First-principles data

Formula & Symmetry & Case & Theory & Average volume per atom [A^3/atom] \\
\hline
Cd$_2$AsI & P-6m2 & at 2 GPa & DFT-r2SCAN & 26.3 \\